DFT results

1. NaLiTa2O6 [R3], Mg replacing Na, 1 out of 4: PBE unit-cell edge length a 5.361 Å, c lattice constant 13.88 Å, average distance from the dopant site to its 6 nearest neighbors 2.196 Å, relative change in mean atomic volume -1.409 %
2. MnP-type PtSi(010), thickness t = 5.4 Å: PBEsol surface energy σ 1.7 J/m2
3. TlGaSSe, neutral Tl antisite on the Ga site in a sheet, simulation box of 36 atoms: HSE06@PBE ionization energy 6.0 eV
4. PbSnSTe [R3m]: MACE-MPA-0 (machine-learned potential) formation energy from the elements -0.4 eV atom⁻¹